{"compound": "TiVO3", "space_group": "R-3", "method": "r2SCAN+U", "gain of a spin spiral over the lowest collinear order [meV per magnetic atom]": 0.0, "twist of the spin spiral [° per nm]": 0, "angle from collinear of the spiral's nearest spins that turn [°]": 0.00, "share of a twist's cost that competing couplings take away [%]": 0.00}
{"compound": "NiFe2O4", "space_group": "C2/m", "method": "r2SCAN+U", "gain of a spin spiral over the lowest collinear order [meV per magnetic atom]": 5.7, "twist of the spin spiral [° per nm]": 147, "period of the spin spiral [Å]": 25}